Simulation summary

RuPd3 in Pm-3m | PBEsol | alloy formation energy referenced to the Fm-3m phases of palladium and ruthenium 179.3 meV per atom | Voigt-Reuss-Hill Poisson ratio ν_VRH 0.317 | longitudinal sound speed in the polycrystalline material 5.505 km/s | aggregate shear-wave velocity VS 2.851 km/s | ΘD (elastic) 391.7 K